Formula; Symmetry; System; Method; Remark; Substitution energy [eV]
B8 AlAs; -; substitutional Be on the Al site, sublattice concentration 1/18; MACE-MPA-0 (machine-learned potential); -; 1.08
monoclinic NaP2SbS6; P2_1, #4; substitutional As on the P site (site 1 of 2), sublattice concentration 1/8; DFT-LDA; doubtful: it includes the strain energy of another functional's geometry; 1.19
tetragonal U2N2Te; I4/mmm, #139; substitutional C on the N site, sublattice concentration 1/10; BEEF-vdW; doubtful: it includes the strain energy of another functional's geometry; 2.45
Sn3Si4Ge7; R3; Sb substituting for Ge (site 2 of 3), 1 in 14; DFT (r2SCAN); doubtful: the k-mesh, or the interpolation on it, may be too coarse; 0.76
MgV4S8; F-43m; Te substituting for S (4-fold site), 1 in 32; DFT (PBEsol); doubtful: it includes the strain energy of another functional's geometry; 1.38
Hf3TaN4; Pmm2; Ti substituting for Hf (site 2 of 3), 1 in 12; hybrid DFT (HSE06); -; 0.10
hexagonal CoPdNi2; P-6m2, #187; substitutional Cu on the Pd site, sublattice concentration 1/9; DFT (PBEsol); -; -0.27
monoclinic Zr3Pd4Ge2Si2; C2/m, #12; substitutional As on the Si site, sublattice concentration 1/6; DFT (PBEsol); -; 0.74
WAl5; P6322; Lu substituting for W, 1 in 8; MACE-MPA-0 (machine-learned potential); -; 0.56
monoclinic Ga3AlN3P; Pm, #6; substitutional As on the N site (site 1 of 3), sublattice concentration 1/12; PBEsol+D3; doubtful: it includes the strain energy of another functional's geometry; 2.15
Nb3Au; P4/mmm; Cd substituting for Au, 1 in 8; r2SCAN+SOC; doubtful: it includes the strain energy of another functional's geometry; 0.84
tetragonal Y2IrPd3Ga4; P-4m2, #115; substitutional Pt on the Ir site, sublattice concentration 1/4; hybrid DFT (HSE06); -; -0.57
hexagonal ordered YTe0.5S0.5; P6_3/mmc, #194; substitutional Se on the S site, sublattice concentration 1/8; WC; doubtful: it includes the strain energy of another functional's geometry; 0.73
C15 NbCr2; Fd-3m, #227; substitutional Cd on the Nb site, sublattice concentration 1/8; DFT (r2SCAN); -; 1.24
wurtzite AlN; P6_3mc, #186; substitutional Sb on the Al site, sublattice concentration 1/36; hybrid DFT (HSE06); -; 7.26
Hf6O; C2/m; S substituting for O, 1 in 4; r2SCAN+rVV10; doubtful: it includes the strain energy of another functional's geometry; 3.30
ZrSiO4; I41/amd; W substituting for Si, 1 in 6; mBEEF; -; 6.54
rhombohedral ordered Ge0.8125Si0.1875; R3m, #160; substitutional Al on the Ge site (site 9 of 13), sublattice concentration 1/39; PET-OMAD-S (machine-learned potential); -; 0.24
Cd3HgZn2Te6; Pm; P substituting for Te (next to 1 Cd and 3 Zn), 1 in 12; TPSS; doubtful: it includes the strain energy of another functional's geometry; 1.35
monoclinic Ba2Sc2O5; Cm, #8; substitutional F on the O site (4-fold site), sublattice concentration 1/20; DFT (r2SCAN); doubtful: the cell, or its vacuum, may be too small for this result; 0.43
cubic perovskite CsSrF3; -; substitutional O on the F site, sublattice concentration 1/21; DFT (r2SCAN); -; 4.14
monoclinic Y4CSeS2; P2/m, #10; substitutional I on the S site (site 2 of 2), sublattice concentration 1/8; DFT (r2SCAN); -; 2.16
orthorhombic La2Pt4PdGa3; C222, #21; substitutional Ge on the Ga site (8-fold site), sublattice concentration 1/9; DFT (r2SCAN); doubtful: the cells may differ in a second way, such as a distortion that only some of them made, so their differences needn't come from the stated change; -0.08
orthorhombic Al2TiO5; Cmc2_1, #36; substitutional Zn on the Al site (site 1 of 2), sublattice concentration 1/12; AM05; doubtful: it includes the strain energy of another functional's geometry; 5.88